Computed values

A Mo atom (in a molecule with no bond to the surface; bonded to 4 N) of intact adsorbed Mo(NtBu)2(NMe2)2 on α-cristobalite SiO2(101) with 2.4 OSiMe3 and 2.4 OH per nm² (coverage 0.61 per nm²) was studied in PBEsol ΔSCF on r²SCAN+rVV10 geometries (remark: not checked against measurements; one of several forms of this termination; less sure for a transition metal in a compound), where its core-level Mo 3d5/2 binding-energy shift (relative to Mo bonded to 4 N in gaseous Mo(NtBu)2(NMe2)2) equals -0.66 eV.

A Mo atom (in F5Mo; bonded to 5 F, and to O of the surface) of reacted MoF6 (split into F5Mo (on O and Sn) and F (on Sn)) on bare rutile SnO2(110) (coverage 0.78 per nm²) was studied in r²SCAN ΔSCF on r²SCAN+rVV10 geometries (remark: not checked against measurements; other products may be lower; less sure, as electrons probably drifted into a level that the hole pulls down; less sure for a transition metal in a compound), where its Mo 3d5/2 XPS peak shift in binding energy, referenced to Mo with 6 bonded F neighbours in MoF6 vapour equals -3.04 eV and its Mo 3d5/2 final-state shift (screening part only) vs. Mo bonded to 6 F in MoF6(g) equals -2.93 eV.

Within PBEsol ΔSCF on r²SCAN+rVV10 geometries, a Mo atom (bonded to O and 4 Cl, and to N of the surface) of intact adsorbed MoOCl4 on bare TiN(100) (coverage 0.86 per nm²) (remark: not checked against measurements; partly dissociated, with a bond stretched by over 18%; may be in another magnetic state; less sure for a transition metal in a compound) is found to have a Mo 3d5/2 CLS after adding the surface's pre-adsorption work function (ref. Mo bonded to O and 4 Cl in MoOCl4 gas) of -8.01 eV.

Within r²SCAN ΔSCF on r²SCAN+rVV10 geometries, a Mo atom (bonded to 2 O and 2 Cl, and to 2 F of the surface) of intact adsorbed MoO2Cl2 on AlN(10-10), with one F on each top Al and one H on each top N (adsorbate coverage of 1.08 per nm²) (remark: not checked against measurements; less sure for a transition metal in a compound) is found to have an E_B(Mo 3d5/2) − E_B(Mo 3d5/2, Mo bonded to 2 O and 2 Cl in MoO2Cl2 gas) of -1.07 eV, a Mo 3d5/2 core-level shift in the initial-state approximation, referenced to Mo with 2 O and 2 Cl bonded neighbours in gaseous MoO2Cl2 of -0.09 eV and a final-state (relaxation) contribution to the Mo 3d5/2 binding-energy shift vs Mo bound to 2 O and 2 Cl in gaseous MoO2Cl2 of -0.98 eV.

A Mo atom (bonded to 6 C) of intact adsorbed Mo(CO)6 on bare hexagonal La2O3(0001) surface (adsorbate coverage of 0.83 per nm²) was studied in HSE06 ΔSCF on r²SCAN+rVV10 geometries (remark: not checked against measurements; a bond of the surface opens; a little less sure, as it converged slowly; less sure for a transition metal in a compound), where its Mo 3d5/2 chemical shift relative to Mo bonded to 6 C in gas-phase hexacarbonylmolybdenum(0) equals -2.08 eV.